Simulation summary

Q: What does r²SCAN give for argon interstitial at the extrinsic Frank partial in Si (Fd-3m) (Burgers vector 1/3⟨111⟩, line along ⟨110⟩, fault plane (111), core structure: 5/7 ring, with every atom fourfold, one defect per 15.4 Å of line) (remark: this method missed its lab check)?
A: The binding energy to the dislocation (positive if they attract, charge 0) is 3.21 eV and the binding energy to the dislocation (positive if they attract, charge -1) is 3.50 eV.

Q: What does HSE06 on r2SCAN geometries give for As_Si at the Si core of the Frank partial bounding an intrinsic stacking fault in SiC (P6<sub>3</sub>mc) (4H polytype, Burgers vector 1/4[0001], line along ⟨11-20⟩, fault plane (0001), lowest core structure found, one defect per 12.3 Å of line) (remark: the same calculation in r2SCAN missed its lab check in Si)?
A: The binding energy to the dislocation (positive if they attract, charge +1) is 0.96 eV.

Task: estimate the r²SCAN result for Au substituting for Ga at the Ga-core 60° perfect dislocation in GaAs (F-43m) (Burgers vector 1/2⟨110⟩, line along ⟨110⟩, glide plane (111), core structure: glide set, with a 5/7 ring and a single period, one defect per 16.0 Å of line) (remark: this method missed its lab check in Si; includes the potential of a charged line, which depends on the cell).
Answer: binding energy to the dislocation (positive if they attract, Fermi level 0.16 eV above the valence band) 1.54 eV and binding energy to the dislocation (positive if they attract, Fermi level 0.72 eV above the valence band) 1.65 eV